Simulation summary

Q: What does PBE+U give for Li3Cr3TiO8 (#12)?
A: The largest spin moment on one atom is 2.920 μB.

Task: estimate the SevenNet-l3i5 (machine-learned potential) result for CdHgV4O8 (#216) (remark: not the ground state).
Answer: volume 13 Å³/atom

Q: What does PW91 give for a freestanding sheet of ReTe2 (rhenium ditelluride)?
A: The work function is 3.9 eV.

Q: What does r2SCAN+D3(BJ) give for Nb2W2SSe7 (#156) (under 8 GPa)?
A: The density of states within about 0.4 eV of the Fermi level is 0.359 states/eV per atom.